Computed values

With MVS, we obtain for Al5NP4 [R3m] an electron effective mass of 0.30 electron masses. With DFT (PBEsol), we obtain for Cu1 Ga1 S1 Se1 [No. 9] an electron effective mass of 0.08 electron masses.